Formula, Space group, Case, Method, ¹¹B nuclear quadrupole coupling eQV_zz/h [MHz], Spin density integrated over the atom's Voronoi cell [electrons]
boron nitride (BN), #216, "vanadium-for-B substitution, charge +1, spin 1/2, about D2d symmetry, nucleus: B with 4 N at 1.56 to 1.57 Å, 3.62 Å from the atom with the most spin, mean of 2 alike", r²SCAN on HSE06 geometries, -0.13, 0.000